First-principles data

crystal & space group & method & result \\
\hline
FeVO$_3$ & #33 & DFT (r2SCAN) & crystal density 4.90 g/cm^3; formation energy ΔE$_{cp}$ relative to the most competing phases 28 meV/atom; cohesive energy 5.73 eV per atom \\
Bi$_2$CuGaO$_6$ & #146 & hybrid DFT (HSE06) & calculated smallest valence-to-conduction band separation at the same k-point 1.60 eV; crystal density 8.95 g/cm^3 \\